Simulation summary

[r²SCAN] amorphous InGaZnO4 of low density (5.24 g/cm³), O atom (bonded to 3 In and 1 Ga; to 3 In without the defect; 2.60 Å from the defect) at interstitial H (charge -1; as H on metal; nearest metals In at 1.8 Å, In at 1.9 Å, Zn at 2.6 Å, Ga at 2.8 Å and In at 3.4 Å) (remark: not checked against measurements; a learned potential made the glass; usually not the lowest form at this charge; includes a lasting rearrangement of the glass; without the cell's charged background, about 0.2 eV higher per unit of positive charge; with the core hole its sign may differ): initial-state O 1s binding-energy shift (relative to its element's mean in the defect-free film) = 0.00 eV, initial-state O 1s binding-energy shift (relative to the same atom without the defect) = 0.16 eV